Calculated properties

When neutral V<sub>S</sub> (site 2 of 3) in Ca<sub>6</sub>S<sub>5</sub> (C2/m) (33-atom cell) is calculated with DD-r2SCANH, the calculated widest DOS gap near the Fermi level E<sub>F</sub> is 2.041 eV and the calculated HOMO-LUMO energy gap ΔE<sub>HL</sub> is 1.047 eV.

We ran DFT-PBEsol on the (010) surface of ZnBi2O4 (C2/m) (3.4 Å film) and found that its calculated E<sub>g</sub>^dir is 2.004 eV.

We ran SOGGA on the (100) surface plane of ScSr<sub>2</sub>O<sub>3</sub>F (P4/nmm) (8.0 Å film) (remark: doubtful: it includes the strain energy of another functional's geometry) and found that its surface energy γ is 0.77 J m⁻².

When AlBiB<sub>2</sub>O<sub>6</sub> (C2) is calculated with DFT-PBEsol (remark: doubtful), the harmonic average of the effective mass of holes over crystal directions is 2.012 m₀.